{"formula": "Al₇Ni₅Rh₂", "sg": "P2/m, No. 10", "case": "Al_Ni× center (site 2 of 3), 28-atom cell, from the pure elements", "xc": "r²SCAN", "defect formation energy [eV]": 1.47}
{"formula": "Pd9CuIn2", "sg": "P4/mmm", "case": "neutral Pd vacancy (site 4 of 4), 24-atom cell, from the pure elements", "xc": "r²SCAN", "defect formation energy [eV]": 1.07}
{"formula": "BiAg₂SrF₈", "sg": "P1̄, No. 2", "case": "Vac_Ag× center, 36-atom cell, from the pure elements", "xc": "r²SCAN", "defect formation energy [eV]": 2.05}
{"formula": "Al₄Ni₂MoTi", "sg": "Pmm2, No. 25", "case": "Mo_Ti× center, 32-atom cell, from the pure elements", "xc": "r²SCAN", "defect formation energy [eV]": 0.64}
{"formula": "NbTi₄ZrN₆", "sg": "P3m1, No. 156", "case": "Zr_Ti× center (site 1 of 4), 48-atom cell, from the pure elements", "xc": "r2SCAN+D3(BJ)", "remark": "doubtful: the cells may differ in a second way, such as a distortion that only some of them made, so their differences needn't come from the stated change", "defect formation energy [eV]": 0.20}
{"formula": "TaW2MoSe8", "sg": "P-6m2", "case": "neutral Li interstitial, 36-atom cell, from the pure elements", "xc": "OFR2", "remark": "doubtful: it includes the strain energy of another functional's geometry", "defect formation energy [eV]": -0.47}
{"formula": "Sc₄Y", "sg": "I4/mmm, No. 139", "case": "Y_Sc× center (next to 12 Sc), 25-atom cell, Y-rich", "xc": "MACE-MPA-0 (machine-learned potential)", "defect formation energy [eV]": 0.15}
{"formula": "Zn₄Mg₂S₃Se₃", "sg": "Pm, No. 6", "case": "Znᵢ× center, 24-atom cell, from the pure elements", "xc": "HSE", "defect formation energy [eV]": 3.06}
{"formula": "Nb₂PtSe₆", "sg": "C2/m, No. 12", "case": "Vac_Se× center (site 1 of 3), 27-atom cell, from the pure elements", "xc": "r2SCAN+D3(BJ)", "defect formation energy [eV]": 2.94}
{"formula": "YTe₂", "sg": "P4/nmm, No. 129", "case": "Nᵢ× center, 24-atom cell, Y-rich", "xc": "HSE", "remark": "doubtful: it includes the strain energy of another functional's geometry", "defect formation energy [eV]": 4.09}
{"formula": "ZrHf₄C₅", "sg": "I4/mmm, No. 139", "case": "Hfᵢ× center, 50-atom cell, from the pure elements", "xc": "HSE", "remark": "doubtful: it includes the strain energy of another functional's geometry", "defect formation energy [eV]": 9.99}
{"formula": "ThCaRb₂Se₄", "sg": "P2/m, No. 10", "case": "Vac_Se× center (next to 1 Ca and 2 Th), 32-atom cell, from the pure elements", "xc": "r²SCAN", "defect formation energy [eV]": 5.15}
{"formula": "W₃NbSSe₇", "sg": "Pm, No. 6", "case": "Vac_Se× center (site 2 of 7), 24-atom cell, from the pure elements", "xc": "HSE", "remark": "doubtful: it includes the strain energy of another functional's geometry", "defect formation energy [eV]": 3.39}
{"formula": "Al₂CO", "sg": "I4̄2d, No. 122", "case": "Hᵢ× center, 32-atom cell, from the pure elements", "xc": "vdW-DF", "remark": "doubtful: it includes the strain energy of another functional's geometry", "defect formation energy [eV]": 2.44}
{"formula": "chalcopyrite ZnGeSb₂", "case": "Vac_Sb× center, 32-atom cell, from the pure elements", "xc": "LDA", "defect formation energy [eV]": 1.81}
{"formula": "Y₆Ge₂BiTe₃", "sg": "C2/m, No. 12", "case": "Bi_Te× center (site 1 of 2), 36-atom cell, from the pure elements", "xc": "PET-MAD-S 1.6 (machine-learned potential)", "defect formation energy [eV]": 1.21}
{"formula": "InZnAg", "sg": "P3m1, No. 156", "case": "Vac_Ag× center, 27-atom cell, from the pure elements", "xc": "GGA-PBEsol", "defect formation energy [eV]": 0.62}
{"formula": "AlPt₃Fe₂", "sg": "Cmmm, No. 65", "case": "Vac_Al× center, 36-atom cell, from the pure elements", "xc": "r²SCAN", "remark": "doubtful: it includes the strain energy of another functional's geometry", "defect formation energy [eV]": 1.80}
{"formula": "Mo4S2SeTe5", "sg": "P3m1", "case": "neutral Mo vacancy (site 3 of 4), 36-atom cell, from the pure elements", "xc": "PET-OMat-S (machine-learned potential)", "remark": "doubtful: it includes the strain energy of another functional's geometry", "defect formation energy [eV]": 3.45}
{"formula": "SiGeO₄", "sg": "Cmmm, No. 65", "case": "Vac_Ge× center, 24-atom cell, from the pure elements", "xc": "r²SCAN", "defect formation energy [eV]": 11.61}
{"formula": "ZnTi₃C₂ MAX phase", "case": "Vac_Ti× center (6-fold site), 48-atom cell, from the pure elements", "xc": "r²SCAN", "defect formation energy [eV]": 7.66}
{"formula": "InSc₇N₈", "sg": "Pmmm, No. 47", "case": "Vac_N× center (site 5 of 5), 32-atom cell, from the pure elements", "xc": "HSE", "remark": "doubtful: it includes the strain energy of another functional's geometry", "defect formation energy [eV]": 2.58}
{"formula": "CdS", "sg": "R3m", "case": "neutral S vacancy (site 2 of 4), 32-atom cell, Cd-rich", "xc": "optB86b-vdW", "remark": "doubtful: it includes the strain energy of another functional's geometry", "defect formation energy [eV]": 1.37}
{"formula": "La₈AsP₃Te₄", "sg": "R3̄m, No. 166", "case": "Pᵢ× center, 32-atom cell, from the pure elements", "xc": "GGA-PBEsol", "defect formation energy [eV]": 1.34}